{"compound": "amorphous HfO2 surface bearing 6.7 OH groups per nm²", "system": "reaction [C2H5O]* + HfCl4 → Cl* + [C2H5O]HfCl3 at a full inhibitor layer of ethanol (bound by EtOH + OH* → C2H5O* + H2O; 5.9 per nm²), 1.19 nm² of surface per supercell", "method": "optB88-vdW//r2SCAN+rVV10", "remark": "not checked against measurements; in the adsorbed product the ligand only bridges to the surface; one patch of a glass that a learned potential made", "energy change of reaction from isolated reactants to adsorbed products [eV]": -1.04}
{"compound": "gallium monoarsenide (GaAs)", "system": "N–vacancy defect pair (N_As–Va_Ga), charge -1, spin 1, about Cs symmetry, nucleus: As with 3 Ga at 2.44 to 2.47 Å, 3.61 Å from the atom with the most spin", "method": "r2SCAN on HSE06 geometries", "remark": "the isotropic part lacks core polarization; in a test radical the isotropic part was over 25% off the all-electron value", "Fermi contact hyperfine constant of ⁷⁵As [MHz]": 225, "⁷⁵As dipolar hyperfine coupling A_dip (A∥ = A_iso + 2A_dip) [MHz]": 37.0}
{"compound": "hexagonal boron nitride", "system": "Mn incorporated on the B sublattice", "method": "HSE06 hybrid DFT", "d_NN(Mn–N) at q = +1 [Å]": 1.76, "displacement of Mn from the lattice site in charge state +1 [Å]": 0.95, "d_NN(Mn–N) at q = 0 [Å]": 1.80, "displacement of Mn from the lattice site in charge state 0 [Å]": 1.04, "d_NN(Mn–N) at q = -1 [Å]": 1.92, "displacement of Mn from the lattice site in charge state -1 [Å]": 1.15}
{"compound": "reaction MoF5(NCO)(g) + e⁻ → MoF4(NCO)⁺(g) + F⁻(g) + e⁻", "method": "PBE0-D3(BJ)//ωB97X-D3(BJ)", "remark": "not checked against measurements", "thermochemical reaction threshold ΔE(0 K) [eV]": 9.59}